Computed values

Sr2Mg3Ag2 (space group C2/m), gold on the magnesium site (next to 4 Ag and 2 Mg), 1-in-12 replacement / r²SCAN / lattice constant a 11.36 Å / lattice constant b 4.614 Å / lattice constant c 7.992 Å / mean distance from the doped site to its 6 nearest neighbours 2.931 Å / change in volume per atom -1.793 %